{"compound": "ScPdCuGe2", "space_group": "I-4m2", "system": "-3.6% biaxial strain in the (001) plane, other dimensions held", "method": "rMS-RPBEl", "density of electronic states g(E) within roughly 0.2 eV on either side of the Fermi level [states/eV per atom]": 0.337, "total energy per atom referenced to zero strain [meV atom⁻¹]": 37.16, "mean in-plane normal stress in the tension-positive convention [GPa]": -10.08}
{"compound": "MgZn2WN4", "space_group": "I-42m", "method": "PET-MAD-S 1.6 (machine-learned potential)", "formation energy [eV per atom]": -0.66}
{"compound": "InGa₆P₇", "space_group": "No. 44", "method": "MACE-MPA-0 (machine-learned potential)", "G_VRH [GPa]": 40.33, "isotropic Young's modulus in the Voigt–Reuss–Hill (VRH) scheme [GPa]": 103.2, "Poisson's ratio (Voigt–Reuss–Hill average)": 0.279, "Vickers hardness predicted by an empirical model [GPa]": 6.090, "polycrystalline longitudinal sound velocity [km/s]": 5.668, "polycrystalline transverse sound velocity [km/s]": 3.136}
{"compound": "KFe₂IO₆", "space_group": "No. 146", "method": "SevenNet-0 (machine-learned potential)", "remark": "doubtful: the cell is unstable against strain in DFT", "B0 [GPa]": 56}
{"compound": "Mo2IrAl9", "space_group": "P312", "method": "r2SCAN", "formation energy [eV per atom]": -0.32}
{"compound": "ordered Mg₀.₄Zn₀.₆", "space_group": "No. 166", "method": "HSE06", "density of electronic states g(E) within roughly 0.2 eV on either side of the Fermi level [states/eV per atom]": 0.304}
{"compound": "Sc3InN4", "space_group": "Cmmm", "system": "+4.5% biaxial strain in the (001) plane", "method": "LDA", "V/N [Å3/atom]": 12.1}
{"compound": "W₂MoRu", "space_group": "No. 225", "system": "using the Nb₂MoRu cell parameters", "method": "vdW-DF3-opt1", "density of electronic states g(E) within roughly 0.2 eV on either side of the Fermi level [states/eV per atom]": 1.221, "⟨vF⟩ [10⁵ m/s]": 3.576}